Computed values

monoclinic chromium titanium oxide (CrTiO3) in P2/m, No. 10 was studied in r2SCAN+U, where its density equals 4.51 g/cm³.

Within HSE, trigonal gold iridium iodide (Au3IrI6) in P312, No. 149 is found to have a computed least direct gap of 2.54 eV.

Pt5Si2 in Immm was studied in r²SCAN, where its density equals 15.52 g/cm³, its cohesive energy equals 6.07 eV/atom and its states at Fermi level equals 0.278 per eV per atom.

orthorhombic uranium vanadium nitride (UVN2) in Pnma, No. 62 was studied in r²SCAN, where its shear modulus equals 130 GPa and its Young's modulus equals 330 GPa.

Within r²SCAN, hexagonal lithium gold boride (Li2AuB2) in P-6m2, No. 187 is found to have a volume of 11.4 Å³ per atom.

Within r2SCAN+rVV10, trigonal Li2ZrN2 (lithium zirconium nitride) in P-3m1, No. 164 is found to have a net magnetic moment of 0.00 μB per atom.

monoclinic lithium nickel aluminum oxide (Li3Ni4Al3O10) in Pm, No. 6 was studied in r2SCAN+U, where its formation energy equals -2.29 eV per atom.

cubic tin arsenide (SnAs2) in Pa-3, No. 205 was studied in r²SCAN, where its density equals 6.15 g/cm³, its energy above competing phases equals 30 meV/atom, its cohesive energy equals 3.02 eV/atom and its states at Fermi level equals 0.31 per eV per atom.